According to r2SCAN+U, orthorhombic F4MnV (space group Cmmm, no. 65) (temperature: 300 K) has a phonon thermal conductivity of 9.7 W/m·K, an isotopically pure lattice thermal conductivity of 9.7 W/m·K, a κ_L at 100 nm grain size of 7.5 W/m·K, a lattice heat diffusivity of 3.5 mm²/s, a volumetric heat capacity at constant volume of 2.77 MJ/(m³ K) and a heat-capacity-weighted anharmonic phonon linewidth as a percentage of frequency of 2.2. According to r2SCAN meta-GGA, triclinic Ca2N3W (space group P-1, no. 2) has a Fröhlich polaron constant α of conduction electrons of 1.62, an e⁻ polaron binding energy of 75 meV, an electron effective mass including polaronic renormalisation of 1.2 m_e, a Frohlich coupling strength for holes of 2.71, a hole polaron binding energy of 130 meV and a m_pol (holes) of 4.4 m_e. At the r2SCAN+U level, trigonal CrO6SbY (space group P-31c, no. 163) shows a net spin moment of 0.22 Bohr magnetons per atom. At the r2SCAN meta-GGA level, RhSi3P2 (space group P1) shows a wavenumber ν̃ of the most intense IR line of 476 cm⁻¹, an integrated molar absorption coefficient of the strongest IR band of 212 km/mol, a sum of IR intensities of 1784 km/mol and a max. polar LO freq. of 533 cm⁻¹. At the r2SCAN with spin–orbit coupling level, free carriers (electrons) in cubic Ca6O8Pt (space group Fm-3m, no. 225) shows a largest ratio of power factor to scattering time at room temperature of 11 ×10¹⁰ W/(m K² s), a largest ratio of power factor to scattering time at 600 K of 25 ×10¹⁰ W/(m K² s) and a largest ratio of power factor to scattering time at 900 K of 36 ×10¹⁰ W/(m K² s). At the r2SCAN meta-GGA level, tetragonal Na2O12P4Sr (space group P4/nbm, no. 125) (remark: without LO-TO splitting) shows a highest optical phonon frequency at Γ of 1274 cm⁻¹. At the r2SCAN+U and HSE06 level, SrCoAsO6 (space group P312) shows a static dielectric constant ε_0 of 13.7. According to r2SCAN meta-GGA, cubic Ga4Mn (space group Im-3m, no. 229) has a net spin moment of 0.00 Bohr magnetons per atom. At the r2SCAN meta-GGA level, BaCu(PO4)F (space group P212121) shows a mean on-site interatomic force constant (IFC) for Ba of 91 N/m, a mean on-site interatomic force constant (IFC) for Cu of 209 N/m, a mean on-site interatomic force constant (IFC) for P of 973 N/m, a mean on-site interatomic force constant (IFC) for O of 323 N/m and a mean on-site interatomic force constant (IFC) for F of 90 N/m. At the r2SCAN meta-GGA level, chalcopyrite magnesium silicon arsenide shows a per-axis rms displacement of Mg atoms from equilibrium at 298 K of 0.115 Å, a per-axis rms displacement of Si atoms from equilibrium at 298 K of 0.089 Å and a per-axis rms displacement of As atoms from equilibrium at 298 K of 0.094 Å. According to r2SCAN meta-GGA, rhombohedral Lu6O12W (space group R-3, no. 148) has an ω_max of 808 cm⁻¹, a mean phonon frequency of 329 cm⁻¹, a Debye temperature θ_D from the average phonon frequency of 632 K, a width of the widest forbidden frequency range between phonon bands of 97 cm⁻¹, a zero-point energy (ZPE) of 61.3 meV/atom and a specific isochoric heat capacity c_v at T = 298 K of 0.262 J/g·K. At the r2SCAN+rVV10 level, Al3AsSe3 (space group Cm) (at 300 K) shows a 50% quantile of the κ_L-weighted phonon frequency distribution of 53 cm⁻¹ and a 90% quantile of the κ_L-weighted phonon frequency distribution of 116 cm⁻¹.